Calculated properties

Crystal	Space group	Method	Electron effective mass [m_e]
monoclinic Cl8 Mn1 Sn1 Sr2	P2/m	r2SCAN+U+rVV10	1.50
triclinic Ag2 Cl6 Cu1 Sr1	P1	r2SCAN+rVV10	21.00
orthorhombic C₆H₈MnO₄S₂	P2₁2₁2	r2SCAN+rVV10	7.30
rhombohedral Ca2 Cl6 Na1 Tl1	R3	r2SCAN+rVV10	0.96